formula, space group, case, theory, result
ZnBeO₂, I4̄2d, -, r²SCAN, volume per atom 9.0 Å^3/atom
PbCu₁₆Be₇Ge₇SiSe₃₂, P4̄2m, -, HSE, formation energy per atom -0.46 eV atom⁻¹
Pd₅Au₄Sn, P4̄m2, -, r²SCAN, net magnetization 0.00 μB/atom
Cu₁₁O₃, C2/c, -, r²SCAN, E_ad of H using r²SCAN -1.31 eV
NaLiO, Pnma, -, r²SCAN, volume per atom 9.7 Å^3/atom
Li2SnO3, P3112, -, r²SCAN, formation energy per atom -2.05 eV atom⁻¹
MgGa₂GeP₄, Pc, -, r²SCAN, theoretical bandgap energy 1.26 eV
Zr₂AlGeSi₂, Amm2, (115) face, r²SCAN, surface energy σ 1.69 J/m^2
Pb₂Sc₁₄N₁₀S₃, P6̄m2, -, r²SCAN, flatness of the equilibrium crystal shape 3.51; area fraction of the dominant facet family in the Wulff shape 66 %; mean surface energy of the equilibrium morphology 0.73 J/m^2; energy of formation of a 5 nm nanocrystal -1.823 eV atom⁻¹; Wadell sphericity of the Wulff polyhedron 0.68
AgZn₂AlTe₄, I4̄2m, -, r²SCAN, net magnetization 0.00 μB/atom
Ni₃InAs, Pbcm, -, r²SCAN, net magnetization 0.00 μB/atom
In₃OTe, Pm3̄m, -, r2SCAN+rVV10, modulus of rigidity 5 GPa; Young's modulus E 14 GPa